* Li₅Cr₈Mo₃O₁₉ (No. 1): PBE0 calculated smallest direct band-gap energy Eg,dir 3.74 eV, ρ 5.11 g cm⁻³
* LuCuTe₂ (No. 156): HSE calculated smallest direct band-gap energy Eg,dir 2.15 eV
* Rb2CaBeF6 (Fm-3m): HSE calculated smallest direct band-gap energy Eg,dir 9.78 eV
* AlAsO₄ (No. 20): HSE calculated smallest direct band-gap energy Eg,dir 6.22 eV
* SrSO₄ (No. 63): HSE calculated smallest direct band-gap energy Eg,dir 8.05 eV
* Fe₄AlCr₃O₁₂ (No. 155): r2SCAN+U calculated smallest direct band-gap energy Eg,dir 2.20 eV
* HgWO₄ (No. 88): r2SCANh calculated smallest direct band-gap energy Eg,dir 3.41 eV, ρ 9.58 g cm⁻³, E_hull (compound itself excluded from the hull) 53 meV atom⁻¹ [measured: HgWO4 (monoclinic, C2/c): density 9.212 g/cm³]
* defect chalcopyrite CdGa₂Te₄: HSE calculated smallest direct band-gap energy Eg,dir 2.01 eV